{"compound": "slab model of the orthorhombic Pca21 Hf0.5Zr0.5O2 (010) surface (free-standing, 6 cation layers)", "system": "polar axis c, Hf and Zr in alternate planes, 2×1 cell, bare, doped with 1 Ti for Hf per 53 Å² cell, dopants in the second cation layer", "method": "LDA on r²SCAN+rVV10 geometries", "remark": "the same calculation in r2SCAN+rVV10 missed its lab check", "segregation energy, E(Ti at this site) − E(Ti at film center) [eV per Ti]": -0.456}